First-principles data

Ho4Rh7Ge6 (Im-3m)
functional: r2SCAN
elastic constant C11: 248 GPa
elastic constant C12: 100 GPa
elastic constant C44: 95.8 GPa

LaC2IO6 (C2/c)
functional: r2SCAN
I 5p orbital occupancy per atom: 4.5
DOS-weighted average of E − E_VBM over occupied I 5p states: -0.81 eV
O 2p orbital occupancy per atom: 4.6
DOS-weighted average of E − E_VBM over occupied O 2p states: -3.58 eV

CuSc2Se4 (copper scandium selenide) (Fd-3m, No. 227)
functional: r2SCAN
remark: metallic, and in good metals electrons carry most of the heat
K/μ: 3.04
vl: 4.52 km s⁻¹
S-wave velocity VS: 2.16 km s⁻¹
mean acoustic wave velocity: 2.43 km s⁻¹
Debye temperature θD: 255 K
lower limit of lattice thermal conductivity: 0.61 W m-1 K-1

NiMoO4·H2O (C2/c, No. 15)
functional: HSE06
calculated direct gap Eg^dir: 4.34 eV

Cu2FeIrO4 (copper iron iridium oxide) (P-3m1, No. 164)
functional: r2SCAN+U
electron effective mass for density of states calculations: 18 m0
conduction band effective density of states Nc at 300 K: 2e+21 cm⁻³
energy separation to the next conduction band of the same spin: 0.00 eV
hole effective mass mp*: 3.2 m0
density-of-states mass md* for holes: 6.9 m0
300 K effective density of valence-band states NV: 4.6e+20 cm⁻³

ordered SrSe0.5S0.5 (R3m, No. 160)
functional: r2SCAN+rVV10
closest Sr–S contact distance: 3.01 Å
closest Sr–Se contact distance: 3.11 Å

UNpN2 (uranium neptunium nitride) (R-3m, No. 166)
functional: r2SCAN
closest U–N contact distance: 2.41 Å
closest Np–N contact distance: 2.49 Å

ScHfTaO6 (scandium hafnium tantalum oxide) (P4_2nm, No. 102)
functional: HSE06
calculated Eg: 5.12 eV

Li3Mg2SbO6 (C2/m, No. 12)
functional: r2SCAN
closest Sb–O contact distance: 1.99 Å
closest Mg–O contact distance: 2.08 Å
closest Li–O contact distance: 2.14 Å

RuSeS (Fdd2, No. 43)
functional: r2SCAN
closest Ru–S contact distance: 2.36 Å
closest Ru–Se contact distance: 2.43 Å

C2H2BNF4 (P21)
functional: r2SCAN + spin-orbit coupling
spin splitting ΔEVB: 0.00 meV
CB spin splitting: 1 meV

intermetallic SrMg3Cu2 (P6/mmm, No. 191)
functional: r2SCAN
mean Bader effective charge QB of Sr: 1.31 e
mean Bader effective charge QB of Mg: 1.17 e
mean Bader effective charge QB of Cu: -2.40 e